First-principles data

## Ga3 In9 S5 Se6 Te1 (space group #157), under biaxial strain of -2% in the (0001) plane
PBE+D3(BJ) results
(0001) out-of-plane strain: 1.151 %

## Hf3V2Se10 (space group P-3m1), +1.5% biaxial strain in the (0001) plane
PBE+D3(BJ) results
(0001) out-of-plane strain: -0.671 %